First-principles data

## SnCo10Fe7Ge2 in I4/mmm
r2SCAN meta-GGA results
largest atomic moment: 3.16 μB
magnetisation: 1.83 T
size of the spin polarisation at Fermi level: 22 %
lead of parallel spins over the best other order: 71 meV per magnetic atom

## willemite-II Si3N4
r2SCAN meta-GGA results
net magnetic moment: 0.00 μB/atom

## Al2S3 in I-42d, start: HSE06
G₀W₀@HSE06 results
least direct gap by G0W0 from HSE06: 6.76 eV
excess of the least direct gap over the band gap by G0W0 from HSE06: 0.00 eV
lab value: Al2S3 (α, P61): band gap = 4.1 eV (300 K)

## TaCuBiNaO6 in R3
HSE06 hybrid DFT results
net magnetic moment: 0.00 μB/atom